DFT results

Compound, Case, Functional, Remark, Result
bare anatase TiO2(101), "one impact of a neutral 25 eV Ar atom, θ = 0°, aim point 0.1 Å from the topmost Ti atom, impact parameters 1.58 Å to O at the top and 0.10 Å to Ti at 0.9 Å below the top, T = 0 K, depth positive below the host's topmost atom and negative above", r2SCAN molecular dynamics, "one trajectory, not a mean", kinetic energy of the projectile (at 45.8 fs) 2.32 eV; kinetic energy of the projectile (at 62.7 fs) 2.85 eV; kinetic energy of the projectile (at 79.3 fs) 2.87 eV; kinetic energy of the projectile (at 96 fs) 2.85 eV; kinetic energy of the projectile (at 114.4 fs) 2.83 eV
"Si(100)-(2×1), with one F on each dimer atom", "one impact of a neutral 50 eV Ar atom, incident along the normal, aimed at a point 0.1 Å from the middle of the widest gap between the top atoms, on a line that passes 1.89 Å from Si 1.2 Å below the top and 0.15 Å from Si 2.5 Å below the top, slab at 0 K, depths below the host's highest atom, negative above it", r2SCAN molecular dynamics, "one trajectory, not a mean", kinetic energy of the projectile (at 0.8 fs) 50.03 eV; kinetic energy of the projectile (at 5 fs) 50.01 eV; kinetic energy of the projectile (at 9.2 fs) 49.94 eV; kinetic energy of the projectile (at 13.4 fs) 49.84 eV; kinetic energy of the projectile (at 17.6 fs) 49.33 eV; kinetic energy of the projectile (at 21.8 fs) 47.09 eV